Simulation summary

AsBiLu2O8 (C2, No. 5), (001) in-plane biaxial strain of +1.2%
functional: HSE12
remark: doubtful: the cells may differ in a second way, such as a distortion that only some of them made, so their differences needn't come from the stated change
theoretical band gap: 3.58 eV

Hg5MnSe2Te4 (P3m1, No. 156)
functional: r2SCAN+rVV10
remark: not the ground state
theoretical band gap: 0.00 eV